Simulation summary

PBE predicts that Al3PdIr2Hf3 (P-62m, hexagonal) has a V/N of 17.2 Å³/atom.
LDA predicts that LaCuP (P63/mmc) has a V/N of 18.9 Å³/atom.